DFT results

Within DFT (PBEsol), a (11-20) slab of Zr2Nb2CN3 [R3m, no. 160] (4.8 Å thick film) is found to have a DOS near E_F (about ±0.2 eV) of 0.491 states/eV per atom. A (100) slab of WSi2C3 [Imm2, no. 44] (9.1 Å thick film) was studied in r2SCAN meta-GGA, where its surface formation energy equals 1.9 J/m^2. The (100) surface of Tm2Au2In [P4/mbm] (3.9 Å film) was studied in DFT (PBEsol), where its mean nearest-neighbour (NN) spacing equals 2.898 angstrom, its geometric slab thickness excluding atomic radii equals 2.264 angstrom and its minimum interatomic distance equals 2.891 angstrom. A neutral Se vacancy (site 2 of 4) in Cd4ZnSe4Te [Cm] (30-atom cell, from the pure elements) was studied in DFT (PBEsol), where its E_form equals 2.6 eV. TiRh [Cmcm, no. 63] was studied in HISS, where its DOS near E_F (about ±0.2 eV) equals 0.232 states/eV per atom. A Li atom occupying a Mn lattice site in TiVWMn [F-43m, no. 216] (site fraction 1/8) was studied in r2SCAN-L (remark: doubtful: it includes the strain energy of another functional's geometry), where its ΔE_sub equals 2.1 eV. VNbO4 [Cmm2, no. 35] was studied in DFT (PBEsol), where its unit-cell parameter a equals 6.568 angstrom, its lattice parameter b equals 6.659 angstrom, its lattice parameter c equals 2.953 angstrom, its theoretical density equals 5.344 g cm⁻³, its mean nearest-neighbour (NN) spacing equals 1.950 angstrom and its minimum interatomic distance equals 1.932 angstrom. The (001) surface of Ta3Nb8 [C2/m] (12.4 Å film) was studied in r2SCAN+SOC, where its work function φ equals 3.8 eV.